wurtzite Al0.75Sc0.25N with Hf on 6.25% of the cation sites and compensating vacancies on 2.08% of the cation sites, (0001) film at +2% biaxial strain, one quasi-random Al32Sc12Hf3N48 cell by r2SCAN (remark: the same calculation in HSE06 missed its lab check) => theoretical bandgap energy (counting any defect levels) 2.82 eV
Ag_n cluster (n = 3) adsorbed on a 1T-phase HfS2 monolayer, lowest heaped or upright form by r2SCAN+rVV10 => minimum Ag–Ag distance within the cluster 2.63 angstrom, distance to the nearest surface S atom 2.51 angstrom, cluster charge by Bader (QTAIM) partitioning 0.61 e, Hirshfeld net spin population N↑ − N↓ of the cluster 0.0 μB, E_adh, frozen free-cluster reference (positive = bound) 2.78 eV
the gas-phase dissociation RuF2(CO)2⁻ → RuF2(CO)⁻ + CO by ωB97M-V//ωB97X-D3(BJ) (remark: not checked against measurements) => energy of dissociation at 0 K 1.64 eV
amorphous Si3N4 with 4.3 NH2 and 4.3 NH per nm², HfCl4 adsorbed on a full inhibitor layer of 2,2,6,6-tetramethyl-3,5-heptanedione (enol) (bound by Hthd + NH2* → C11H19O2* + NH3; 1.7 per nm²), 1.16 nm² cell by transition-state theory on r2SCAN+rVV10 (remark: not checked against measurements; one patch of a glass that a learned potential made; the slab has a lower form; with estimated vibrations) => decadic logarithm of the molecular desorption rate constant in s⁻¹ at 150 °C 12.9
isolated slab with 5 metal-atom layers built from bulk P21/c ZrO2 in the (111) orientation, with 1 H2O taken up on each face per 49 Å² cell by PBEsol on r2SCAN+rVV10 geometries (remark: not checked against measurements; sensitive to the arrangement of H) => magnitude of the vacuum-level offset between the two faces 0.00 eV
initially bare bixbyite In2O3(111), after replacing 6.8 O per nm² by S, 1.78 nm² cell by r2SCAN+rVV10 => average Bader charge on added S atoms coordinated to 3 In -0.88 e, d(S-In), mean for added S bonded to 3 In 2.492 angstrom
Al (Fm-3m), (11 -1 1) surface plane, unreconstructed, vicinal to (100) by r2SCAN+rVV10 on rescaled PBEsol geometries (remark: not checked against measurements) => surface formation energy 1.29 J m⁻²
O-doped GaN (P63mc, 2.78% of N sites substituted, 1.2×10²¹ cm⁻³), periodic array of neutral dopants, at the undoped r2SCAN lattice, no spin-orbit coupling by r2SCAN (remark: the same calculation in HSE06 missed its lab check) => m*_opt ∥ c (undoped host, rigid bands, same n) 0.429 m_0, optical effective mass normal to c of the undoped host at the same electron density in the rigid-band approximation 0.482 m_0
loss of the last ligand from Al(N(CH3)2)* to form Al* and N(CH3)2* on W(110) by r2SCAN+rVV10//rev-vdW-DF2 (remark: the same calculation in rev-vdW-DF2 missed its lab check) => reaction barrier measured from the adsorbed reactant 0.62 eV
NH2/a-SiO2 with 4.1 surface OH groups per nm², coverage 0.69 per nm², intact by rev-vdW-DF2//r2SCAN+rVV10 (remark: the same calculation in r2SCAN+rVV10 missed its lab check; one small patch, and a learned potential made the glass; the surface is metastable, as it has a lower form) => E_ads (negative for stable adsorption) -0.72 eV
ferroelectric orthorhombic (Pca2_1) Hf0.5Zr0.5O2(001) sandwiched between short-circuited Ni(001) electrodes, 8 cation planes thick, ordered alloy, fcc Ni strained to fit the film, abrupt single-domain model, polarization counted from cubic fluorite by r2SCAN+rVV10 (remark: not checked against measurements) => lowest eigenvalue of the in-plane strain tensor of the electrode matched to the film (tension positive) -3.2 %, maximum principal strain of the electrode matched to the film (tensile positive) 0.8 %
the gas-phase dissociative ionization e⁻ + PF4 → PF3⁺ + F + 2 e⁻ by B2GP-PLYP-D3(BJ)//ωB97X-D3(BJ) (remark: not checked against measurements) => thermochemical threshold Eth(0 K) 13.61 eV